Crystal  Symmetry  Case  Method  Remark  Formation energy E_f [eV]
wurtzite BP  P63mc  neutral P interstitial, 36-atom cell, B-rich  PBEsol  -  7.98
AlTi₃  I4/mmm, tetragonal  Vac_Ti⁰ defect (site 1 of 2), Ti-rich case, periodic cell with 36 atoms  HSE06  doubtful: it includes the strain energy of another functional's geometry  2.79
Ga₉La₃Mg₂  C2/m, monoclinic  Mgᵢ⁰ defect, 28-atom host supercell, chemical potentials taken from the elemental phases  r2SCAN  -  0.29
O₈SiTi₃  P2/m, monoclinic  Vac_O⁰ defect (site 2 of 4), 48-atom host supercell, chemical potentials taken from the elemental phases  PBEsol  doubtful  4.83
Bi₂GaHf₆  P-62m, hexagonal  Hf_Bi⁰ defect, 27-atom host supercell, chemical potentials taken from the elemental phases  HSE06  doubtful: it includes the strain energy of another functional's geometry  2.83
Al₂FeZr₆  P-62m, hexagonal  Fe_Zr⁰ defect (13-fold site), 27-atom host supercell, chemical potentials taken from the elemental phases  PET-OMat-S (machine-learned potential)  -  1.38
Al₃AsInP₃  Cm, monoclinic  Vac_In⁰ defect, 48-atom host supercell, chemical potentials taken from the elemental phases  revTPSS  doubtful: it includes the strain energy of another functional's geometry  4.03
As₂Ga₃InP₂  P-4m2, tetragonal  Hᵢ⁰ defect, 32-atom host supercell, chemical potentials taken from the elemental phases  WC  doubtful: it includes the strain energy of another functional's geometry  1.60